Calculated properties

rev-vdW-DF2 predicts that a 5-atom Bi cluster on graphene (unreacted with the surface) (remark: the same calculation in r2SCAN+rVV10 missed its lab check) has an energy of the heaped or upright form less the flat-lying form of -0.82 eV.
harmonic transition-state theory on optB88-vdW//rev-vdW-DF2 predicts that the reaction Ir(EtCp)(cod)* → Ir(cod)* + (EtCp)* on Ir(111) precovered with 3.7 NH per nm² (1.61 nm² cell, cod: 1,5-cyclooctadiene) (remark: the same calculation in rev-vdW-DF2 missed its lab check on clean surfaces' barriers; the search may have missed a lower arrangement of the layer; any barrier to entering the layer is left out; the saddle is mainly another motion than the bond's breaking; may be too fast, as any rise to the separated fragments isn't counted) has a log10 γ (reaction probability per gas-phase collision with the surface, no blocking by the layer, 300 °C) of -5.1.
LAK on r²SCAN geometries predicts that an H atom (neighbours Zn at 1.60 Å (which has 3 O), Zn at 1.76 Å (3 O); nearest O at 2.60 and 2.72 Å) at interstitial H (charge -1; as H on metal; nearest metals Zn at 1.6 Å, Zn at 1.8 Å, Zn at 2.8 Å, Zn at 3.2 Å and Ga at 3.3 Å) in amorphous GaZnO_x (Ga/Zn = 1/2) (remark: such values missed their lab check, which had only other elements; a learned potential made the glass; usually not the lowest form at this charge; includes a lasting rearrangement of the glass) has a ²H QCC (C_Q) of 0.059 MHz and a ηQ of 0.54.
r²SCAN+rVV10 with HSE06 band edges gives In at the Al position (In_Al) in zinc blende aluminium antimonide (optimal growth conditions for doping, In at -0.41 eV and Al at -0.48 eV on a chemical-potential scale where the pure elements are 0) (remark: not checked against measurements) an E_form at the VBM (q = 0) of 0.06 eV and a formation energy with the Fermi level at midgap of 0.06 eV.